formula, space group, case, theory, remark, result
gaseous [LiF]2, -, name: lithium fluoride dimer, G0W0@ωB97X-D3(BJ)//ωB97X-D3(BJ), -, "vertical ionization energy from occupied level 1 (counted from the HOMO, degenerate levels as one) 12.5 eV"
gaseous GaF3(NCMe), -, name: (acetonitrile)trifluorogallium, G0W0@ωB97X-D3(BJ)//ωB97X-D3(BJ), not checked against measurements, "vertical ionization energy from occupied level 2 (counted from the HOMO, degenerate levels as one) 13.8 eV; vertical ionization energy from occupied level 3 (counted from the HOMO, degenerate levels as one) 14.6 eV; vertical ionization energy from occupied level 4 (counted from the HOMO, degenerate levels as one) 15.1 eV; vertical ionization energy from occupied level 5 (counted from the HOMO, degenerate levels as one) 15.8 eV; vertical ionization energy from occupied level 6 (counted from the HOMO, degenerate levels as one) 17.9 eV; vertical ionization energy from occupied level 7 (counted from the HOMO, degenerate levels as one) 18.1 eV"
monoclinic HfO2, P21/c, "Tc on Hf's site, charge 0, spin 3/2, about C1 symmetry, nucleus: O with 1 Tc at 2.02 Å and 2 Hf at 2.10 to 2.16 Å, 2.02 Å from the atom with the most spin", r2SCAN on HSE06 geometries, in a test radical the isotropic part was over 25% off the all-electron value, a_iso(¹⁷O) -2.91 MHz; anisotropic ¹⁷O hyperfine coupling constant b (A∥ = a + 2b) 2.65 MHz
gas-phase dissociation Ge(NH2)(dmamp)⁺ → Ge(dmamp)⁺ + NH2, -, dmamp: 1-dimethylamino-2-methyl-2-propoxo, ωB97M-V//ωB97X-D3(BJ), not checked against measurements, 0 K dissociation energy 1.55 eV
amorphous 1:3:6 indium-gallium-zinc oxide, -, "In atom (bonded to 5 O; to 6 O without the defect; 2.48 Å from the defect) at an O vacancy (charge 0; the missing O was bonded to 3 In and 1 Zn; nearest metals In at 2.0 Å, Zn at 2.4 Å, In at 2.5 Å, In at 2.5 Å and In at 3.0 Å)", LAK on r2SCAN geometries, "such values missed their lab check, which had only other elements; a learned potential made the glass; it may ionize in a larger cell; the sign means little, as η is near 1", ¹¹⁵In quadrupole coupling C_Q (eQV_zz/h) -163 MHz
amorphous In-Zn-O with In:Zn = 1:1, -, "Zn atom (neighbours O at 1.85 and 1.94 Å; H at 1.58 Å; nearest metal Zn at 2.88 Å; 1.58 Å from the defect) at an O vacancy with one H 2.0 Å away (charge -1; as H on metal; the missing O was bonded to 1 In and 3 Zn; the metals nearest to the vacant site are In at 1.6 Å, Zn at 1.9 Å, Zn at 2.1 Å, Zn at 2.6 Å and Zn at 3.3 Å)", DFT-r2SCAN, "not checked against measurements; a learned potential made the glass; it may ionize in a larger cell; metals trap two of the electrons, and in HSE06 such forms are almost never as stable as charge +1; without the cell's charged background, about 0.2 eV higher per unit of positive charge; with the core hole its sign may differ", initial-state Zn 1s core-level shift (CLS) from the mean Zn binding energy in the defect-free film 1.11 eV; change in the atom's initial-state Zn 1s binding energy on introducing the defect 0.96 eV
amorphous 5:1:6 indium-gallium-zinc oxide, -, "Zn atom (bonded to 5 O; 3.19 Å from the defect) at interstitial H (charge +1; as a hydroxyl; nearest metals In at 2.6 Å, In at 2.6 Å, Zn at 2.7 Å, Zn at 2.7 Å and In at 3.0 Å)", DFT-r2SCAN, "not checked against measurements; a learned potential made the glass; without the cell's charged background, about 0.2 eV higher per unit of positive charge; with the core hole its sign may differ", initial-state Zn 1s core-level shift (CLS) from the mean Zn binding energy in the defect-free film -0.03 eV; change in the atom's initial-state Zn 1s binding energy on introducing the defect -0.12 eV
PtAl2, Fm-3m, "free-standing 1.25 nm thick (110) film, 6 atomic layers, 300 K, current along [001]", DFT-r2SCAN, not checked against measurements, width-normalized ballistic conductance at ΔE_F = -0.2 eV 13.1 G₀/nm; width-normalized ballistic conductance at ΔE_F = -0.1 eV 13.0 G₀/nm; width-normalized ballistic conductance at ΔE_F = +0.1 eV 11.5 G₀/nm; width-normalized ballistic conductance at ΔE_F = +0.2 eV 10.7 G₀/nm
Si (silicon), No. 227, "Si-site Mg impurity at the 90-degree Shockley partial dislocation, Burgers vector 1/6⟨112⟩, line along ⟨110⟩, glide plane (111), core structure: glide set, with the single-period reconstruction, one defect per 15.4 Å of line", DFT-r2SCAN, -, "shortest interatomic distance to Mg at the core in charge state 0 2.47 Å; Löwdin atomic charge of Mg at the dislocation core (defect charge state 0) 1.42 e; core-centre distance of the minimum-energy site, charge 0 1.1 Å; excess Voronoi volume of its most stable site in the clean dislocation core, for charge state 0 -1.2 %"
BN (boron nitride), No. 216, "defect pair of boron-site silicon and boron-site beryllium (SiB–BeB), charge-state-specific ground-state geometry", DD-r2SCAN, not checked against measurements, "V_rel (q = 0) 9.0 Å³; lower bound over defect orientations of the formation energy change per unit tensile biaxial strain in the (001) plane, defect charge 0 -369 meV/%; (dE_f/dε_∥)_max over orientations, (001) biaxial strain, tension positive, q = 0 -345 meV/%; minimum ∂E_form/∂ε over orientations, uniaxial tension along [110] with lateral relaxation, charge state 0 -194 meV/%; rate of change of the formation energy with uniaxial-stress tensile strain along [110], q = 0, highest value over orientations -166 meV/%"
GaAs(110) surface without adsorbates, -, "reaction SiH3(NiPr2) → SiH3* + NiPr2* (dissociative adsorption), A = 1.35 nm² per surface cell", transition-state theory on ωB97M-V//r2SCAN+rVV10, r2SCAN+rVV10 missed its lab check on barriers; a higher saddle may lie on the way, log10 of the rate constant in s⁻¹ from the adsorbed state at 100 °C -5.8; log10 of the rate constant in s⁻¹ from the adsorbed state at 200 °C -1.9; log10 of the rate constant in s⁻¹ from the adsorbed state at 300 °C 0.7; log10 of the rate constant in s⁻¹ from the adsorbed state at 400 °C 2.4
MeCp-precovered Ru(0001) (1.9 ligands/nm²) with adsorbed C2H5, -, in-plane cell area 1.59 nm², rev-vdW-DF2, this method missed its lab check on clean surfaces; the clean surface's cell may differ in width, coverage-induced change in adsorption energy from the clean surface (positive if weaker) 0.18 eV
amorphous In-Zn-O with In:Zn = 5:1, -, "In atom (with a share of the trapped electrons; neighbours O at 2.05, 2.19 and 2.34 Å; nearest metal In at 2.97 Å; 2.4 Å from the defect) at interstitial H (charge -1; as a hydroxyl; nearest metals Zn at 2.2 Å, In at 2.4 Å, In at 2.5 Å, In at 2.7 Å and In at 3.1 Å)", DFT-r2SCAN, "not checked against measurements; a learned potential made the glass; the structure isn't a minimum in HSE06; it may ionize in a larger cell; metals trap two of the electrons, and in HSE06 such forms are almost never as stable as charge +1; includes a lasting rearrangement of the glass; without the cell's charged background, about 0.2 eV higher per unit of positive charge; with the core hole its sign may differ", initial-state In 1s core-level shift (CLS) from the mean In binding energy in the defect-free film 0.40 eV; change in the atom's initial-state In 1s binding energy on introducing the defect 0.43 eV
interstitial H in amorphous Sn-Zn-O with an Sn/Zn atomic ratio of 1/1, -, "E_F = E_CBM, μ = ½E(H2)", DD-PBE0, "a learned potential made the glass; the activation energy is too high, to judge by measurements on In-Ga-Zn oxides", "standard deviation among samples of the sum E_f(most stable site) + long-range E_m, charge +1 0.09 eV"
aqueous-phase scission of the molybdenum–oxygen bond in MoO2(OH)-OMoO2OH (a molecular model for MoO3) by HF, -, "explicit solvation by 4 further H2O, 1 mol dm⁻³ etchant, mechanism in which the metal first coordinates the new ligand", r2SCAN-D4/SMD//B3LYP-D4, "this method missed its lab check; the metal has fewer neighbors than in many solids, so may react far more easily than its film; the metal may hold too few waters; ωB97M-V's barriers on metals are below measured ones; forms with a further bridge, which can be much lower, were left out", Gibbs free energy of activation ΔG‡ at 25 °C for the greatest climb from the reactants or any previously reached minimum 40.6 kJ/mol; per-bond log10 TST rate (rate in s⁻¹) for 1 M etchant at T = 25 °C 5.7
amorphous In-Ga-Zn oxide (In:Ga:Zn = 2:1:3), -, "O atom (neighbours Zn at 2.05 Å (which has 4 O), Zn at 2.06 Å (4 O), In at 2.14 Å (6 O), In at 2.16 Å (6 O)), defect-free, quenched sample 4, 1 eV broadening, energy scale calibrated to ZnO's measured peak", r2SCAN with half a core hole, such values missed their lab check; a learned potential made the glass, oxygen K-edge photoabsorption onset (defined by σ reaching 0.25 Mb) 531.77 eV; O K-edge absorption centroid position in the 528–548 eV window 538.48 eV; location of the 1st of 3 maxima in the O K-edge absorption cross-section 533.9 eV; O K-edge absorption peak energy (2nd of 3 peaks) 537.8 eV; O K-edge absorption peak energy (3rd of 3 peaks) 541.0 eV